| Crystal | Symmetry | Case | Method | Electronic DOS in a window of about ±0.2 eV centered on the Fermi energy [states/eV per atom] |
|---|---|---|---|---|
| Ti-Ta-Mo-Al compound TiTaMoAl | P4mm | (110) surface plane, d_slab = 6.9 Å | DFT (PBEsol) | 1.041 |
| (11-20) CN3Ti2Zr2 surface | R3m | d_slab = 4.7 Å | DFT (PBEsol) | 0.402 |